Q: What does HSE06 give for the (001) surface plane of Sr2Cr3O8 in P-1, no. 2 (Sr termination above 4 O, from the bulk band edges)?
A: The ionization potential is 2.93 eV.

Task: estimate the HSE06 result for the (102) surface plane of KSn2Cl5 in I4/mcm, no. 140 (Sn termination above Cl, from the bulk band edges).
Answer: ionization potential 6.61 eV

Q: What does r2SCAN give for the (001) surface plane of CaAgPO4 in Cmcm, no. 63 (half a plane of Ca termination above O, from the bulk band edges)?
A: The ionization potential is 4.43 eV.

Task: estimate the r2SCAN result for the (101) surface plane of K3Zn2F7 in I4/mmm, no. 139 (half a plane of K termination above F, K and F, from the bulk band edges).
Answer: ionization potential 5.83 eV

Q: What does r2SCAN+rVV10 give for the (001) surface of NaBr·2H2O in P21/c (ending in Na over H, from the bulk band edges)?
A: The ionization potential is 7.26 eV.

Q: What does HSE06 give for the (001) surface plane of CsCuBr3 in C2221, no. 20 (Br termination above Cu, from the bulk band edges)?
A: The ionization potential is 7.72 eV.

Task: estimate the r2SCAN+rVV10 result for the (001) surface plane of BaAg2Te2 in Pnma, no. 62 (BaTe termination above Ag, from the bulk band edges).
Answer: ionization potential 3.60 eV

Q: What does HSE06 give for the (100) surface plane of CaCrP2O7 in P-1, no. 2 (O termination above O, O and Ca, from the bulk band edges)?
A: The ionization potential is 6.31 eV.

Q: What does HSE06 give for the (0001) surface plane of Ba3CaBi2O9 in P-3m1, no. 164 (half a plane of Ca termination above Ba, from the bulk band edges)?
A: The ionization potential is 4.35 eV.

Q: What does HSE06 give for the (101) surface plane of CaCuF4 in I4/mcm, no. 140 (F termination above Ca, from the bulk band edges)?
A: The ionization potential is 8.10 eV.

Task: estimate the HSE06 result for the (001) surface of CaBiCuS3 in P21/m (ending in S over S and Bi, from the bulk band edges).
Answer: ionization potential 5.41 eV

Q: What does HSE06 give for the (001) surface plane of CuAuSe4 in P21/m, no. 11 (Se termination above Cu, from the bulk band edges)?
A: The ionization potential is 5.31 eV.

Q: What does r2SCAN give for the (100) surface of LuAsO4 in I41/amd (ending in O over LuAsO2, from the bulk band edges)?
A: The ionization potential is 8.35 eV.

Q: What does r2SCAN+rVV10 give for the (10-11) surface of Tl2SnAs2S6 in P-3 (ending in S over Tl, from the bulk band edges)?
A: The ionization potential is 5.88 eV.

Task: estimate the r2SCAN+rVV10 result for the (010) surface plane of Mg3Te2Se in Cc, no. 9 (Mg termination above Te, from the bulk band edges).
Answer: ionization potential 6.20 eV

Q: What does HSE06 give for the (20-1) surface plane of Ag2In2TeS3 in C2, no. 5 (Ag termination above S, from the bulk band edges)?
A: The ionization potential is 6.04 eV.

Q: What does r2SCAN give for the (110) surface plane of Ag2SbBS4 in Pmn21, no. 31 (Sb termination above S, from the bulk band edges)?
A: The ionization potential is 5.27 eV.

Q: What does HSE06 give for the (01-1) surface plane of CuWO4 in P-1, no. 2 (O termination above Cu, from the bulk band edges)?
A: The ionization potential is 7.56 eV.

Q: What does r2SCAN give for the (101) surface of Cu2GaBSe4 in I-4 (ending in Cu over Se and Cu, from the bulk band edges)?
A: The ionization potential is 4.86 eV.

Task: estimate the r2SCAN result for the (101) surface plane of SrBiO2Br in Cmcm, no. 63 (SrBiO2Br termination above SrBiO2Br, from the bulk band edges).
Answer: ionization potential 5.17 eV

Q: What does HSE06 give for the (001) surface plane of Mg4W2O9 in C2/c, no. 15 (Mg termination above 3 O, from the bulk band edges)?
A: The ionization potential is 3.05 eV.

Task: estimate the HSE06 result for the (20-1) surface plane of K2Co(HPO3)2·2H2O in C2/m, no. 12 (K termination above O, from the bulk band edges).
Answer: ionization potential 4.38 eV

Q: What does r2SCAN+rVV10 give for the (0001) surface of BaSrAg2P2 in P-3m1 (ending in half a plane of Sr over AgP, from the bulk band edges) (remark: The ionisation energy lies outside the usual range, so it may be wrong)?
A: The ionization potential is 1.47 eV.

Q: What does r2SCAN give for the (01-12) surface of α-GaPO4 in P3121 (ending in O over O, from the bulk band edges)?
A: The ionization potential is 8.41 eV.